DFT results

formula & space group & case & functional & remark & m_e* [m_e] \\
\hline
Sb4S3Te2Se & #6 & - & DFT (r2SCAN) & - & 0.27 \\
Sc2AlBiO6 & #146 & - & DFT-PBEsol & - & 0.78 \\
MgP2SnS6 & C2 & sheet, 2 layers & r2SCAN+rVV10 & - & 0.63 \\
MgIn2Se4 & R-3m & sheet, 1 layer & DFT (r2SCAN) & - & 0.19 \\
Cd2SiGeO6 & #148 & - & DFT-PBEsol & - & 0.22 \\
HgZn3TeSe3 & #8 & - & DFT (r2SCAN) & - & 0.09 \\
CdTeMoO6 & #113 & - & optB88-vdW & - & 1.59 \\
Ba4ZrSnHf2O12 & #139 & - & DFT-PBE & doubtful & 0.53 \\
W3MoSeS5Te2 & #6 & - & r2SCAN+D3(BJ) & - & 0.65 \\
HfSSe & P21/m & - & rev-vdW-DF2 & - & 0.74 \\
NaLi3H8O4Cl4 & C2/m & - & DFT-PBE & - & 0.47 \\
GaBP2 & #160 & - & DFT-PBEsol & - & 0.31 \\
Cs2PtCl3I3 & #160 & - & DFT-PBE & - & 0.74 \\
In6Se5S & #8 & - & PBE+D3 & - & 0.07 \\
Zn2SiGeP4 & #82 & - & revPBE & doubtful & 0.49 \\
Mg2CdC3N6 & #12 & - & DFT (r2SCAN) & - & 1.04 \\
WMoS2Se2 & #8 & two-dimensional crystal, 2-layer stack & DFT (r2SCAN) & doubtful & 0.79 \\
Sn3GeS4Se4 & #156 & two-dimensional crystal, 1 monolayer & DFT (LDA) & - & 0.37 \\
ScCdInO4 & #160 & - & DFT-PBEsol & - & 0.25 \\
InGa4AlN6 & #143 & - & DFT (r2SCAN) & - & 0.19 \\
24H-CdI2 & #156 & two-dimensional crystal, 3-layer stack & optB88-vdW & - & 0.59 \\
Li9Bi2Sb & #71 & - & vdW-DF2 & doubtful & 0.35 \\
MgGeTiSnO6 & R3 & - & DFT (r2SCAN) & doubtful & 0.82 \\
MoSeTe & #164 & - & DFT (LDA) & - & 0.52 \\